DFT results

formula	space group	system	functional	result
MgRu2O5	P21/c, #14	-	r2SCAN	cell volume per atom 10.2 Å3/atom
YMn3AlB	Amm2, #38	-	r2SCAN	shear modulus 77 GPa; Young's modulus of elasticity 181 GPa
marcasite cobalt disulphide	-	j: 0.44, double counting: fixed, bands: r2scan, kelvin: 600	r2SCAN+DMFT at 600 K with J = 0.44 eV and a fixed double counting	magnetic-ion character at the poorer band edge in DMFT, set to 0 if gapless or if a wide band determines the gap 0.00 %
epsilon-FeSi	P213	(201) surface	r2SCAN	work function 4.77 eV